formula; space group; system; observed; functional; remark; calculated electronic band gap [eV]
Co5In2Ni; R3m; -1% biaxial strain in the (10-10) plane; -; HISS; -; 0.0
tetragonal BiFeCu; No. 129; -0.8% uniaxial deformation along [001]; -; DFT-r2SCAN; -; 0.0
Nb3SnS5Se3; P3m1; -; -; DFT-HSE06; -; 0.0
monoclinic TaMnSe3; No. 11; -; -; DFT (LDA); -; 0.0
monoclinic C2N4O4S3; No. 15; -; -; HSE06+D3; -; 2.8
rhombohedral Pb4Cd3S3Se4; No. 160; -; -; DFT-HSE06; -; 1.1
cubic In4Pt; No. 229; -; -; optB86b-vdW; -; 0.0
BaZnPb2; I4/mmm; -; -; SOGGA11; -; 0.0
tetragonal Sb3Cl14Br; No. 87; -; -; r²SCAN0; -; 2.1
antifluorite dimagnesium carbide; -; +2% uniaxial deformation along [111]; -; M06-HF; -; 5.2
monoclinic Sn2In3PdAg2Cu4; No. 6; +3% uniaxial deformation along [001]; -; HSE12s; -; 0.0
rhombohedral NiCo3Pt; No. 160; +1.5% uniaxial deformation along [010]; -; DFT-HSE06; -; 0.0
tetragonal Au3Ni4; No. 139; FM; -; WC; -; 0.0
orthorhombic Al6N3P2As; No. 25; P = 16 GPa; -; rMS-RPBEl; -; 0.0
monoclinic Pt5Mn3; No. 10; (001) biaxial strain, ε = -1%; -; HISS; -; 0.0
monoclinic MoTaY2CSi2; No. 8; -; -; r²SCAN+rVV10; -; 0.0
orthorhombic Al3Cu2NiHfSc2; No. 38; biaxially strained by +3.6% in the (001) plane, cell otherwise fixed; -; DFT-PBEsol; -; 0.0
rhombohedral Pb7SSe5Te; No. 160; -; -; DFT-HSE06; -; 0.9
tetragonal AgY5Se8; No. 82; -; -; HSE12s; -; 2.4
tetragonal MnAg2SiS4; No. 121; two-up, one-down spin sequence; -; DFT-HSE06; -; 2.5
Pu2O2S; P-3m1; -; -; WC; doubtful; 0.0
orthorhombic Cl (chlorine); No. 64; -; -; QSGW; -; 6.5
cubic PdTe2 (palladium ditelluride); No. 205; -; PdTe2 (C6, P-3m1): band gap 0 eV (a metal, no gap); DFT (LDA); -; 0.0
LaSi4C4; P-6m2; -; -; N12; -; 0.0
tetragonal AlMo2Ti3; No. 123; P = 8 GPa; -; DFT (LDA); -; 0.0
cubic Cu7Rh; No. 225; (001) biaxial strain, ε = +1%; -; DFT-HSE06; -; 0.0
orthorhombic PdPt6Fe; No. 25; -; -; DFT-HSE06; -; 0.0
high-temperature barium metasilicate; -; (001) biaxial strain, ε = -2.4%; -; SCAN0; -; 7.5
orthorhombic CoZrGe; No. 62; -1% uniaxial deformation along [010]; -; HISS; -; 0.0
Ag3PSe4; P-43m; on the lattice of Ag3PS4; -; HSEsol; -; 0.0
rhombohedral As2S2Se; No. 166; constrained to the Sc2S2Se lattice; unstrained As2S2Se (amorphous): optical gap 1.79 eV (298 K, photon energy where absorption coefficient is about 8 cm-1, optical transmission); HSEsol; -; 0.9
low-temperature monoclinic barium bismuthate; No. 14; (001) biaxial strain, ε = +3%; -; DFT-HSE06; -; 0.6